{"compound": "Ti2Mo2Rh", "space_group": "I4/mmm, #139", "method": "PET-OMat-S (machine-learned potential)", "shear modulus (Hill average) [GPa]": 84.51, "Young's modulus (Hill average) [GPa]": 221.2, "elastic constant C11 [GPa]": 313.9, "elastic constant C12 [GPa]": 146.2, "elastic constant C13 [GPa]": 120.6, "elastic constant C33 [GPa]": 331.2}
{"compound": "Ti12ZnGa3", "space_group": "P4/mmm, #123", "system": "In_Ga (site 2 of 2), 1-in-6 replacement", "method": "HSE06", "density of states within about 0.4 eV of the Fermi level [states/eV per atom]": 0.788}